Computed values

Rb2Mo(O2)4 in P21/c
functional: r2SCAN+rVV10
smallest energy separation to the next band among states near the valence band maximum: 0.00 eV
effective hole mass mh* along the direction of smallest mass: 17.91 m₀
maximum eigenvalue of the hole effective-mass tensor: 28.88 m₀
magnitude of the exchange splitting of the valence band edge: 0.00 eV
splitting between the top two valence bands at the VBM: 0.11 eV

ZnTiNb2O8 in P2
functional: r2SCAN+rVV10
smallest energy separation to the next band among states near the valence band maximum: 0.20 eV
effective hole mass mh* along the direction of smallest mass: 2.47 m₀
maximum eigenvalue of the hole effective-mass tensor: 10.6 m₀
splitting between the top two valence bands at the VBM: 0.45 eV

Ba3Sc2O6 in I4/mmm
functional: r2SCAN+rVV10
smallest energy separation to the next band among states near the valence band maximum: 0.01 eV
effective hole mass mh* along the direction of smallest mass: 1.07 m₀
magnitude of the exchange splitting of the valence band edge: 0.00 eV
splitting between the top two valence bands at the VBM: 0.07 eV